| formula | symmetry | system | theory | remark | result |
|---|---|---|---|---|---|
| fluorinated α-Al2O3(0001) (15.3 bridging F/nm²) with adsorbed NH | - | coverage 0.73 per nm², reacted: NHF (with F from the surface, on Al) | r2SCAN+rVV10 | not checked against measurements; other products may be lower | adsorption energy of the reacted state relative to the gas-phase molecule (negative if exothermic) -0.28 eV |
| monoclinic ZrO2(-111) ALD starting surface with 4.5 bridging hydroxyls (OH) per nm² | - | reaction O-H* + SiH2(NEt2)2 → O-SiH2(NEt2)* + HNEt2 (first ligand exchange), 1.33 nm² supercell | r2SCAN+rVV10 | not checked against measurements; the by-product is still bonded | E_rxn with the gaseous product still adsorbed, relative to the separated reactants -1.51 eV; desorption energy E_des (gaseous product) 0.96 eV |
| amorphous SiO2 with 4.1 OH per nm² | - | tricarbonyl(trimethylenemethane)ruthenium adsorbed on a full inhibitor layer of (3-aminopropyl)triethoxysilane (bound by APTES + H* → SiC7H18NO2* + C2H6O; 1.4 per nm²), less one molecule per cell,, 1.45 nm² cell, gas at 10 Pa | transition-state theory on rev-vdW-DF2//r2SCAN+rVV10 | not checked against measurements; one patch of a glass that a learned potential made; the slab has a lower form; with estimated vibrations | log10 θ_mol,eq (fractional, non-reactive) at 250 °C -7.7 |
| Ca1 Ni4 Sn2 | I4/mcm, #140 | r²SCAN geometry | PBEsol + Boltzmann transport with a constant relaxation time | the same calculation in r2SCAN missed its lab check on Hall coefficients for a constant mean free path; so anisotropic that a polycrystal's value can lie far from the mean | low-field Hall coefficient R_0 for H ∥ a at T = 295 K -0.514 ×10⁻¹⁰ m³/C; ordinary part of the weak-field Hall coefficient at 295 K for H//c (R_H < 0 if electron-like) -2.96 ×10⁻¹⁰ m³/C; direction-averaged ordinary low-field Hall coefficient R_H at 295 K (negative for electrons) -1.33 ×10⁻¹⁰ m³/C |
| amorphous InGaZnO4 with a low mass density of 5.24 g cm⁻³ | - | Zn atom (bonded to 5 O; 3.58 Å from the defect) at an O vacancy (charge 0; the missing O was bonded to 1 In, 1 Ga and 2 Zn; nearest metals Ga at 1.5 Å, In at 1.9 Å, Zn at 2.4 Å, Zn at 2.5 Å and Zn at 3.6 Å) | r2SCAN | such values missed their lab check; a learned potential made the glass; the sign means little, as η is near 1 | ⁶⁷Zn NQCC (C_Q) -22.1 MHz; EFG asymmetry parameter η 0.90 |
| beta-gallium sesquioxide | C2/m, #12 | boron dopant on a gallium site, tetrahedrally coordinated Ga site, neutral charge state, B displaced off-site after relaxation, defect density 1×10^20 cm^-3 | r2SCAN + T-matrix and Boltzmann transport | this method missed its lab check; the longest shear waves are probably too slow | average inverse relaxation time for phonon-defect scattering at 1 THz 0.35 ns⁻¹ |
| Pca2_1 Hf0.5Zr0.5O2 (101) slab in vacuum (8 cation layers) | - | polarization along c, alternating Hf and Zr planes, 1 F⁻ adsorbed on the positive surface and as many H⁺ on the negative surface per 37 Å² cell | r2SCAN+rVV10 | not checked against measurements | specific surface energy (mean of both faces, relative to the crystal and free HF at 0 K) 1.4 J m-2; energy above the monoclinic bulk (space group P21/c), with HF referenced to the free molecule at 0 K 430.0 meV per cation; bulk energy of the parent phase with respect to monoclinic P21/c bulk 38.7 meV per cation; adsorption energy ΔE_ads of HF on the bare slab, normalized per pair of surface charges added (negative if stabilizing) -3.878 eV |
| amorphous HfO2 with 6.7 OH per nm² | - | tetrakis(dimethylamido)hafnium adsorbed on a full inhibitor layer of chlorotrimethylsilane (bound by SiMe3Cl + H* → SiC3H9* + HCl; 2.5 per nm²), less one molecule per cell,, 1.19 nm² cell, gas at 10 Pa | transition-state theory on rev-vdW-DF2//r2SCAN+rVV10 | not checked against measurements; one patch of a glass that a learned potential made; with estimated vibrations | log10 θ_mol,eq (fractional, non-reactive) at 250 °C -7.3 |
| product complex (PC) for the ligand exchange MoOF4(g) + SiH(CH3)3(g) → MoH(O)F3(g) + SiF(CH3)3(g) | - | multiplicity = 1 | r2SCAN-D4//ωB97X-D3(BJ) | not checked against measurements | ΔH_298 with respect to the isolated reactants -65.1 kJ mol⁻¹ |
| Σ = 3 (11-1)/(-1-15) asymmetrical tilt boundary about [1-10] in silicon with the diamond cubic structure | - | - | r2SCAN | not checked against measurements | Griffith work of fracture of the perfect crystal on the boundary planes 3.40 J m-2 |
| β-Si3N4(0001), surface coverage 6.0 NH2 nm⁻² and 6.0 NH nm⁻² | - | reaction Hf-N-H* + AlMe3 → Hf-N-AlMe2* + CH4 (next cycle's ligand exchange; following N-H* + HfCl4 → N-HfCl3* + HCl and then N-HfCl3* + NH3 → N-HfCl2(NH2)* + HCl and then N-HfCl2(NH2)* + NH3 → N-HfCl(NH2)2* + HCl and then N-HfCl(NH2)2* + NH3 → N-Hf(NH2)3* + HCl; the grafted Hf is bonded to one N and two NH2 of the surface), 1.50 nm² supercell | RPBE//r2SCAN+rVV10 | not checked against measurements | energy of adsorption before reaction, with negative values for bound states -0.82 eV; reaction energy ΔE, separated reactants → separated products -1.81 eV; energy of the separated products relative to the separated reactants, at the best site found -1.84 eV; E_rxn with the gaseous product still adsorbed, relative to the separated reactants -1.74 eV; desorption energy E_des (gaseous product) -0.07 eV |
| amorphous In-Ga-Zn oxide (In:Ga:Zn = 1:2:1) | - | O atom (neighbours Ga at 1.94 Å (which has 5 O), Zn at 2.02 Å (4 O), Ga at 2.03 Å (4 O), In at 2.31 Å (4 O); 1.83 Å from the defect) at an O vacancy holding one H (charge 0; as H on metal; the missing O was bonded to 1 In and 2 Ga; nearest metals In at 1.5 Å, Ga at 1.8 Å, Zn at 2.3 Å, Ga at 2.8 Å and Zn at 3.7 Å) | LAK on r2SCAN geometries | a learned potential made the glass; this form is never the stable one in HSE06 | spin-up minus spin-down s-electron count in the atomic PAW sphere 0.005 electrons; n_p↑ − n_p↓ within the atomic PAW sphere 0.070 electrons |